Within DFT (PBEsol), a nanosheet of WReO6 (isotropic in-plane strain of +1%) is found to have an out-of-plane distance between the outermost atoms of 6.197 Å and a distance from oxygen to the furthest atom in its first coordination sphere of 1.971 Å.